First-principles data

When Lu4Ti3O12 (R-3) (-3% biaxial strain in the (0001) plane) is calculated with optB88-vdW (remark: doubtful), the mean electron effective mass is 1.87 electron masses.
We ran DFT (r2SCAN) on cristobalite-type BPO4 and found that its mean electron effective mass is 0.56 electron masses.
We ran DFT-PBE on SrCaO2 (P-6m2) (-1% uniaxial strain along [1-100]) (remark: doubtful) and found that its mean electron effective mass is 0.75 electron masses.
We ran DFT (LDA) on a 2D sheet of InS (-1% biaxial strain in its plane) and found that its mean electron effective mass is 0.36 electron masses.
When MgZr2O5 (Cmcm) (+1.5% biaxial strain in the (001) plane) is calculated with GLLB-SC, the mean electron effective mass is 2.25 electron masses.
We ran DFT (LDA) on Na6Cl5I (Cmmm) and found that its mean electron effective mass is 0.36 electron masses.
We ran DFT (LDA) on fersmite (CaNb2O6) (remark: doubtful) and found that its mean electron effective mass is 4.09 electron masses.
When dolomite-type MgCdC2O6 (R-3) is calculated with GLLB-SC, the mean electron effective mass is 0.87 electron masses.
We ran DFT (r2SCAN) on HfTiO4 (Pmc21) (-0.75% biaxial strain in the (100) plane) and found that its mean electron effective mass is 1.57 electron masses.
We ran DFT-PBEsol on HfSi2N4 (P21/m) (remark: doubtful) and found that its mean electron effective mass is 0.95 electron masses.
We ran PBE+D3(BJ) on Bi4Se3Te3 (Pm) (+0.5% biaxial strain in the (001) plane) (remark: doubtful: the k-points may have missed a band edge, or a crossing of bands) and found that its mean electron effective mass is 0.15 electron masses.
We ran DFT-PBEsol on beta-Si3N4 (-1% uniaxial strain along [0001]) (remark: doubtful) and found that its mean electron effective mass is 0.50 electron masses. In the lab, Si3N4 (amorphous) shows an electron mass of 0.5 m_e (film, approximate value).